{"compound": "MgV2Se4", "space_group": "No. 12", "method": "r²SCAN", "volume per atom [Å3/atom]": 19}
{"compound": "Ta2Mo4C3", "space_group": "No. 12", "system": "C2/m ordering, 50% unlike pairs", "method": "PET-OMat-S (machine-learned potential)", "volume per atom [Å3/atom]": 13}